* tetragonal MnNiZn₆ (I4/mmm), under 6 GPa: DFT-PBEsol reflectance at 589 nm 52.38 %, refractive index at 589 nm 2.507, extinction coefficient at 589 nm 2.960, refractive index at 193 nm 0.985, extinction coefficient at 193 nm 2.201
* monoclinic Ge₃Se₄ (C2/m), ε_biax = -1.6% in the (010) plane: DFT-r2SCAN lattice constant a 14.26 Å, lattice constant b 3.802 Å, lattice constant c 6.490 Å, density 5.622 g/cm³, mean distance to the nearest neighbour 2.625 Å, shortest distance from Se to its first shell of neighbours 2.582 Å
* Cd6Cu (R-3): r2SCAN+SOC density of states within about 0.2 eV of the Fermi level 0.281 states/eV per atom
* HT-TiPtGe, under biaxial strain of -2.25% in the (001) plane, other dimensions fixed: mTASK (remark: doubtful: the average over energy may be far from the value at the Fermi level itself, and can even change the other way) density of states within about 0.4 eV of the Fermi level 0.282 states/eV per atom
* cubic CoAg₇ (Fm-3m): PET-OMat-S (machine-learned potential) (remark: not the ground state) formation energy 0.18 eV per atom
* rhombohedral carbon oxysulfide (R3m), ε_biax = +1% in the (10-10) plane: rev-vdW-DF2 (remark: doubtful) electron effective mass 1.94 electron masses
* tetragonal InAl₄PSb₄ (I-4): DFT-HSE06 volume 28.2 Å³ per atom
* orthorhombic AlGa (Amm2): DFT-r2SCAN density of states within about 0.2 eV of the Fermi level 0.335 states/eV per atom